amorphous InGaZnO4 of low density (5.24 g/cm³), In atom (with a share of the trapped electrons; neighbours O at 2.11, 2.15, 2.29 and 2.42 Å; nearest metal Zn at 2.61 Å; 2.18 Å from the defect) at an O vacancy holding one H (charge -1; as H on metal; the missing O was bonded to 1 In, 1 Ga and 1 Zn; nearest metals Zn at 1.5 Å, Ga at 1.9 Å, In at 2.2 Å, Zn at 2.7 Å and In at 3.1 Å) by HSE06 ΔSCF on r²SCAN geometries (remark: not checked against measurements; a learned potential made the glass; metals trap two of the electrons, and in HSE06 such forms are almost never as stable as charge +1; without the cell's charged background, about 0.2 eV higher per unit of positive charge) → core-electron binding energy shift ΔCEBE of In 3d from the In mean in the defect-free film -0.38 eV